Within DFT-r2SCAN, orthorhombic ordered PdSn0.5Ge0.5 (Pmc2_1) is found to have a NN Pd–Ge separation of 2.48 Å and a NN Pd–Sn separation of 2.65 Å.
orthorhombic BaCoC (Pnma) was studied in DFT-r2SCAN, where its NN Co–C separation equals 1.83 Å and its NN Ba–C separation equals 2.89 Å.